r²SCAN predicts that YScAl2N4 [I-4m2] (remark: doubtful) has an average electron effective mass of 0.43 m_0.
MACE-MPA-0 (machine-learned potential) gives MnCr2B4 [Immm] an enthalpy of formation of -0.4 eV/atom.
GGA-PBEsol predicts that Ti2Pt3Rh3 [R-3m] (in the unit cell of Ti2Zn3Rh3) has a mean density of states in a window of roughly ±0.2 eV centred on EF of 0.534 states/eV per atom.
rMS-RPBEl gives ZrTaMo4 [Cmmm] (remark: doubtful: it includes the strain energy of another functional's geometry) an enthalpy of formation of -0.1 eV/atom.